DFT results

gamma-CuMoO4 [P-1] by HSE => calculated widest gap near the Fermi level 3.144 eV, calculated gap between filled and empty levels 3.144 eV, largest spin moment on one atom 0.774 μB
In2GaAl4P7 [Cm], neutral In vacancy (site 1 of 2), 28-atom cell by HSE (remark: doubtful: the moment doesn't fit the electron count, so bands are partly filled on this k-mesh) => calculated widest gap near the Fermi level 1.264 eV, calculated gap between filled and empty levels 0.000 eV, net spin moment of the cell 2 μB, largest spin moment on one atom 0.433 μB
VAlSrO₅ [No. 15], neutral vanadium monovacancy, 32 atoms/cell by GAM => calculated widest gap near the Fermi level 1.504 eV, calculated gap between filled and empty levels 0.588 eV
PbCaSr₂Se₄ [No. 10], substitutional Bi on the Pb site, 1 out of 4 by r²SCAN => calculated widest gap near the Fermi level 2.218 eV, calculated gap between filled and empty levels 0.000 eV
Y2CdSe4 [I41/amd] by HISS => calculated widest gap near the Fermi level 1.867 eV, calculated gap between filled and empty levels 1.867 eV
cubic perovskite SrCsF₃ by HSE => calculated widest gap near the Fermi level 8.347 eV, calculated gap between filled and empty levels 8.347 eV
MoRaF₆ [No. 166], substitutional Cl on the F site, 1 out of 18 by LDA (remark: doubtful: the cells may differ in a second way, such as a distortion that only some of them made, so their differences needn't come from the stated change) => calculated widest gap near the Fermi level 2.629 eV, calculated gap between filled and empty levels 0.000 eV
Cd₂MgSTe₂ [No. 156] by r2SCAN+D3(BJ) => calculated widest gap near the Fermi level 0.947 eV, calculated gap between filled and empty levels 0.947 eV